First-principles data

PBEsol predicts that the (110) surface of CsBr2 (I4/mmm) (13.8 Å film) has an electron affinity (EA) of 3.56 eV. HSE06 predicts that an InAgGeO$_{4}$(100) slab (I$\bar{4}$, #82) (thickness t = 13.5 Å) has an electron affinity (EA) of 6.00 eV. PBEsol+D3(BJ) predicts that a two-dimensional crystal of orthorhombic silicon diphosphide (Pnma, #62) (2 layers thick) has an electron affinity (EA) of 4.32 eV. HSE06 gives a NbGaSr$_{2}$O$_{6}$(100) slab (I4/m, #87) (thickness t = 11.1 Å) an electron affinity (EA) of 2.51 eV. HSEsol predicts that a two-dimensional crystal of AcFBrI (R3m, #160) (3 layers thick) (remark: doubtful) has an electron affinity (EA) of 2.84 eV. r²SCAN gives a Mn$_{3}$NaO$_{6}$(010) slab (C2/m, #12) (thickness t = 8.4 Å) an electron affinity (EA) of 4.14 eV. r²SCAN predicts that a Ge$_{3}$Si(110) slab (I$\bar{4}$2d, #122) (7.9 Å film with H-terminated surfaces) has an electron affinity (EA) of 3.15 eV. HSE12s gives a KCs$_{2}$I$_{3}$(11$\bar{2}$0) slab (P$\bar{3}$m1, #164) (thickness t = 7.9 Å) an electron affinity (EA) of 1.57 eV. HSE06 gives the (001) surface of BaSiSe3 (C2/m) (16.0 Å film) an electron affinity (EA) of 2.33 eV. r²SCAN gives a HgCu$_{2}$GeSSe$_{3}$(010) slab (Cm, #8) (thickness t = 16.1 Å) an electron affinity (EA) of 4.95 eV. PBEsol predicts that an AgKF$_{6}$(11$\bar{2}$0) slab (R$\bar{3}$m, #166) (thickness t = 3.8 Å) has an electron affinity (EA) of 7.82 eV. HSE06 predicts that a Hg$_{3}$BeS$_{4}$(100) slab (I$\bar{4}$2m, #121) (thickness t = 11.2 Å) has an electron affinity (EA) of 5.28 eV.